Calculated properties

Q: What does optB86b-vdW give for SrCaPb (space group Pnma)?
A: The theoretical VBM–CBM gap is 0.30 eV.